We ran PBEsol on the (100) surface of ZrMn2P2 [I4/mmm] (5.7 Å film) and found that its magnetization M is 0.5 μB/atom.
We ran r2SCAN on the (11-20) surface of rhombohedral Al<sub>4</sub>CoCu<sub>2</sub> [R-3m, no. 166] (film thickness 4.1 Å) and found that its magnetization M is 0.3 μB/atom.
We ran PBEsol on the (110) surface of tetragonal MnSn<sub>4</sub>Te<sub>5</sub> [I4, no. 79] (film thickness 6.9 Å) (remark: not the ground state) and found that its magnetization M is 0.5 μB/atom.
When orthorhombic FeGaMnNi<sub>5</sub> [Amm2, no. 38] is calculated with r2SCAN, the magnetization M is 1.2 μB/atom.